Computed values

SrMnRhGe2, (100)-oriented film, about 8 Å thick, with iron in place of the outermost manganese; HSE06; net spin moment 0.6 μ_B/atom
Cs2Sn2O3 (R-3m, #166), neutral Va_O defect, pure-element reservoirs, 28-atom supercell; rMS-RPBEl (remark: doubtful: it includes the strain energy of another functional's geometry); E_form 3.6 eV
Zr2PtGe2 (C2/m, #12); PET-MAD-S 1.6 (machine-learned potential); volume 18 Å^3/atom
Fe6Ga2Al (C2/m, #12), neutral Al_Ga defect, supercell size: 27 atoms; r2SCAN; average DOS within approximately ±0.4 eV of the Fermi level 0.395 states/eV per atom; spin polarization near the Fermi level -31.62 %; net spin magnetization integrated over the cell 45.41 μB; largest atomic spin magnetic moment 2.726 μB
HfFeGe (I4/mmm), (100) surface, 3.7 Å film; PBEsol+SOC; average DOS within approximately ±0.2 eV of the Fermi level 1.032 states/eV per atom; largest atomic spin magnetic moment 1.548 μB; maximum absolute site-resolved orbital moment m_orb 0.053 μB
PtCuAl (P-3m1, #164), neutral Va_Cu defect (site 2 of 2), pure-element reservoirs, 36-atom supercell; PBEsol (remark: doubtful); E_form 0.1 eV
LaZrPd2 (P4/mmm); r²SCAN+rVV10 (remark: doubtful: it includes the strain energy of another functional's geometry); ΔH_f -0.7 eV/atom
Y6NiIn2 (P-62m, #189), Lu_Y defect (14-fold site), substituted fraction x = 1/18; PBEsol; substitution energy E_sub 0.0 eV
Ru2Ir3Co2 (C2/m, #12); PBEsol; ΔH_f 0.0 eV/atom
La3Mo2WN6 (C2/m, #12); HSE06; ΔH_f -1.0 eV/atom
Cs4Ti3S14 (C2/c, #15), Nb_Ti defect (8-fold site), substituted fraction x = 1/6; HSE06; computed E_LUMO − E_HOMO 1.240 eV; net spin magnetization integrated over the cell 1 μB; largest atomic spin magnetic moment 0.702 μB
K2SiAs2 (Ibam); vdW-DF3-opt1; ΔH_f -0.5 eV/atom
Li2CO3 (P63/mcm), neutral C vacancy, 36-atom cell, from the pure elements; LDA (remark: doubtful: it includes the strain energy of another functional's geometry); E_form 6.2 eV
CuSn4 (Ccce, #68); HSE06; volume 24 Å^3/atom
Ga6Te4SeS (Cm, #8), two-dimensional crystal, 2-layer-thick film; r²SCAN+D3(BJ) (remark: doubtful); ionization energy 5.5 eV
La2Ni3Si2 (C2/m), (001) surface, 11.9 Å film; HSE06 (remark: doubtful: it includes the strain energy of another functional's geometry); surface energy σ 1.3 J/m²